Calculated properties

monoclinic F<sub>4</sub>SbTl (#5) | DSH | calculated direct band gap: 6.611 eV